Simulation summary

Crystal	Symmetry	System	Functional	Remark	Result
4H-SiC	P6_3mc	(Ga_Si–S_C) defect complex, 4H polytype, charge 0, spin 1/2, on the hexagonal site of C and the hexagonal site of Si, about C1 symmetry, nucleus: C with 4 Si at 1.84 to 1.89 Å, 1.84 Å from the atom with the most spin	HSE06	may not be the lowest state of this charge; the cell is far too small for this state; sensitive to the k-mesh; rough, as it's sensitive to the k-mesh	carbon-13 contact hyperfine coupling 41.4 MHz; ¹³C anisotropic hyperfine parameter b (A∥ = a + 2b) -0.66 MHz
C	Fd-3m	Ga on C's site, charge 0, spin 1/2, about C3v symmetry, nucleus: C with 4 C at 1.53 to 1.54 Å, 3.72 Å from the atom with the most spin, mean of 3 alike	PBEsol on HSE06 geometries	-	carbon-13 contact hyperfine coupling 2.60 MHz; ¹³C anisotropic hyperfine parameter b (A∥ = a + 2b) 1.38 MHz; Voronoi spin population of the atom 0.009 electrons
wurtzite AlN	P63mc	C on N's site next to Ca on Al's site, charge +1, spin 1/2, about Cs symmetry, nucleus: C with 3 Al at 1.97 to 1.98 Å and 1 Ca at 2.31 Å, part of the defect, 3.75 Å from the atom with the most spin	r²SCAN on HSE06 geometries	this charge is never the stable one; in a test radical the isotropic part was over 25% off the all-electron value	carbon-13 contact hyperfine coupling -2.54 MHz; ¹³C anisotropic hyperfine parameter b (A∥ = a + 2b) -34.3 MHz